Calculated properties

- Th5Pb4 (space group P63/mcm): GGA-PBEsol mean density of states in a window of roughly ±0.4 eV centred on E_F 0.900 states/eV per atom